Calculated properties

Crystal & Symmetry & Theory & Density [g/cm³] & Energy above competing phases [meV/atom] & Cohesive energy [eV/atom] \\
\hline
potassium lanthanum telluride KLaTe$_2$ & R-3m, no. 166 & r2SCAN+rVV10 & 4.69 & -90 & 4.28 \\